harmonic transition-state theory on r2SCAN+rVV10//rev-vdW-DF2 run on the reaction MoO2Cl2* → MoO2Cl* + Cl* on Mo(110) precovered with 8.0 Cl per nm², 1.12 nm² cell (remark: the same calculation in rev-vdW-DF2 missed its lab check on clean surfaces' barriers; the layer rearranges into a higher form than its reference, and a lower one may exist; may be too fast, as any rise to the separated fragments isn't counted) finished: log10 of the forward rate constant in s⁻¹ (200 °C) = 7.3, log10 of the forward rate constant in s⁻¹ (300 °C) = 8.2, log10 of the forward rate constant in s⁻¹ (400 °C) = 8.9, log10 of the reaction probability per collision from the gas (300 °C, if the layer doesn't block it) = 0.0
harmonic transition-state theory on RPBE//rev-vdW-DF2 run on the reaction CHCHCHCCCHO* → CHCHCHCCCO* + H* on Ru(10-11) finished: log10 of the forward rate constant in s⁻¹ (200 °C) = 5.5, log10 of the forward rate constant in s⁻¹ (300 °C) = 7.0, log10 of the forward rate constant in s⁻¹ (400 °C) = 8.0, log10 of the backward rate constant in s⁻¹ (300 °C, per site at unit coverages) = 6.6